According to DFT-r2SCAN, a film of amorphous Ba0.8Be0.2O on GaN (remark: a learned potential made the glass) has an insulator density of 4.973 g/cm3 and an insulator's high-frequency relative permittivity ε∞ of 3.482.
According to DFT-r2SCAN, the Mössbauer hyperfine parameters of 197Au in tetragonal AgAuBaSn2 (I-4m2) has a quadrupole splitting ΔEQ of Au of -0.24 mm/s, a zz component of the Au electric-field-gradient tensor in its principal axis system of -2.29 ×10²¹ V/m² and an Au quadrupolar asymmetry parameter ηQ of 0.00.